DFT results

[DFT (PBEsol)] trigonal SrHfTeO6 (No. 149): formation enthalpy = -2.49 eV per atom
[MACE-MPA-0 (machine-learned potential)] orthorhombic intermetallic Pd3Hg4 (No. 71): formation enthalpy = -0.11 eV per atom